Computed values

Q: What does r2SCAN+rVV10 give for Al1 Se1 Si1 (R$\bar{3}$m, No. 166) (remark: doubtful)?
A: The lattice thermal conductivity along the c axis at 300 K is 2.311 W/(m K).

Q: What does PBEsol+DMFT give for Mn1 Ta3 (Cmmm, No. 65) (on the lattice of W3Mn)?
A: The largest lasting moment of a d shell in the paramagnet is 0.536 μB, the largest instantaneous moment of a d shell is 2.050 μB and the mass enhancement of the quasiparticles is 1.224.